Simulation summary

## LiRh2Sn [Fm-3m]
r2SCAN meta-GGA results
volume: 14 Å³ per atom